Computed values

HSE03 run on Zr2IrPt3Si4 (space group P-4m2) finished: computed band gap E_g = 0.00 eV
GGA-PBEsol run on Sr2WO4 (space group I4/mmm) finished: C33 = 249.4 GPa, C44 = 53.63 GPa, Poisson's ratio (Voigt–Reuss–Hill average) = 0.302, longitudinal wave velocity of the polycrystalline aggregate = 5.925 km s⁻¹, transverse acoustic velocity v_T in polycrystalline form = 3.155 km s⁻¹, elastic Debye temperature θ_D = 435.9 K